dielectric-dependent range-separated hybrid r2SCAN gives Ir_W defect in a free-standing 2H-WSe2 monolayer a most stable charge with Fermi level in mid gap of 0.00 e, a highest stable charge of 1 e and a lowest stable charge of -1 e.
r2SCAN+rVV10 predicts that the O adatom on freestanding monolayer 2H-WS2 under 2% biaxial tensile strain has a most stable charge with Fermi level in mid gap of 0.00 e.
r2SCAN+rVV10 gives Rh_Mo defect in a free-standing 2H-MoS2 monolayer a most stable charge with Fermi level in mid gap of 0.00 e.
HSE06 gives Mn_Mo defect in a free-standing 2H-MoSe2 monolayer a most stable charge with Fermi level in mid gap of 0.00 e, a highest stable charge of 1 e and a lowest stable charge of -1 e.